r2SCAN meta-GGA predicts that Na2CuO2 (Immm) has a turn angle per unit length of the magnetic spiral of 332 ° per nm, a spin-spiral period of 11 Å and a deviation from collinearity of the nearest mutually rotated spins in the spin spiral of 83 deg.